{"formula": "amorphous multicomponent oxide with In, Ga and Zn cations in a mole ratio of 3:1:2", "case": "Zn atom (bonded to 4 O; 3.41 Å from the defect) at an O vacancy holding one H (charge +1; as H on metal; the missing O was bonded to 1 In and 3 Zn; nearest metals Zn at 2.0 Å, In at 2.1 Å, Zn at 2.4 Å, Zn at 2.5 Å and Zn at 3.4 Å)", "xc": "DFT-r2SCAN", "remark": "not checked against measurements; a learned potential made the glass; without the cell's charged background, about 0.2 eV higher per unit of positive charge; with the core hole its sign may differ", "initial-state chemical shift of the Zn 1s binding energy from its mean in the defect-free film [eV]": 0.11, "initial-state ΔBE(Zn 1s) vs. the same atom without the defect [eV]": 0.00}
{"formula": "gas-phase dissociative ionization e⁻ + Rh(dmae)2 → Rh(dmae) + dmae⁺ (rearranged) + 2 e⁻", "case": "dmae: 2-dimethylaminoethoxo", "xc": "PBE0-D3(BJ)//ωB97X-D3(BJ)", "remark": "not checked against measurements; a ground state's spin is unsure", "thermochemical threshold at 0 K [eV]": 9.72}